{"compound": "YRh₂Si₂", "space_group": "I4/mmm", "method": "PBEsol", "phonon-limited resistivity at 300 K along the best direction [μΩ cm]": 11.12, "ratio of the highest to the lowest resistivity by direction": 2.16, "phonon-limited resistivity at 77 K by Ziman's formula [μΩ cm]": 2.12, "rise of the phonon-limited resistivity with temperature at 300 K [% per K]": 0.39, "Drude lifetime of the electrons at 300 K [fs]": 15.3, "plasma energy in PBEsol [eV]": 4.31}
{"compound": "ScSn", "space_group": "I4₁/amd", "method": "r2SCAN", "resistivity at 300 K [μΩ cm]": 20.9}
{"compound": "YbSn₃", "space_group": "Pm3̄m", "method": "isotropic Eliashberg theory in PBEsol", "superconducting temperature by isotropic Eliashberg theory [K]": 0.0}
{"compound": "Ba₂Hg₂Zn", "space_group": "Immm", "method": "r²SCAN+rVV10", "density [g/cm³]": 7.65, "energy above competing phases [meV/atom]": 102, "cohesive energy [eV/atom]": 1.94, "states at Fermi level [per eV per atom]": 0.69}
{"compound": "CsBr₂F", "space_group": "P4mm", "method": "r²SCAN+rVV10", "volume [Å³/atom]": 32.1}
{"compound": "ZrTaN3", "space_group": "R3c", "method": "r2SCAN", "volume [Å³/atom]": 12.1}
{"compound": "ScPtGa₅", "space_group": "P4/mmm", "method": "the learned potential PET-MAD, at its own relaxed structure and not DFT's", "volume, as a learned potential alone relaxes it [Å³ per atom]": 17.33, "formation energy, as a learned potential alone relaxes it [eV per atom]": -0.573, "energy above rivals, as a learned potential alone relaxes it [meV per atom]": -5}
{"compound": "CsNaRhH₅", "space_group": "Pma2", "method": "r2SCAN", "calculated least direct gap [eV]": 1.30}